We ran MACE-MPA-0 (machine-learned potential) on NbCu3 (I4/mmm) (remark: without LO-TO splitting) and found that its highest Γ-point phonon frequency is 212 1/cm.

When xenon(IV) fluoride (I4/m) (pressure: 2 GPa) is calculated with HSE06+D3 (remark: without LO-TO splitting), the highest Γ-point phonon frequency is 575 1/cm.

When MgGa2SnN4 (Pmm2) is calculated with GGA-PBEsol (remark: without LO-TO splitting), the highest Γ-point phonon frequency is 677 1/cm.

When Cs2WO3 (P-62c) is calculated with r²SCAN (remark: without LO-TO splitting), the highest Γ-point phonon frequency is 928 1/cm.

We ran HSE06 on WGaI6 (F-43m) (remark: without LO-TO splitting) and found that its highest Γ-point phonon frequency is 173 1/cm.

When Ta3PdAu2 (P4/mmm) is calculated with HSE06 (remark: without LO-TO splitting), the highest Γ-point phonon frequency is 176 1/cm.

When Hg5SSeTe3 (R3m) is calculated with PET-OMAD-S (machine-learned potential) (remark: without LO-TO splitting), the highest Γ-point phonon frequency is 244 1/cm.

We ran SevenNet-l3i5 (machine-learned potential) on Hg3Ag (Pmm2) (remark: doubtful: it relaxed to a cell whose proportions differ from the given one's by over 8%; without LO-TO splitting) and found that its highest Γ-point phonon frequency is 96 1/cm.